Simulation summary

At the r2SCAN level, H interstitial defect in a low-density amorphous InGaZnO4 network (5.53 g cm⁻³) (structure 5, 168 atoms per cell, E_F = E_C, μ = ½E(H2)) (remark: a learned potential made the glass; not checked against measurements; includes a lasting rearrangement of the glass) shows a defect formation energy at the lowest-energy site (q = -1, OH beside two trapped electrons) of -0.22 eV.